DFT results

compound  symmetry  method  μ_Rh [μ_B]
LaRhBi2  No. 139  r2SCAN+rVV10  0.47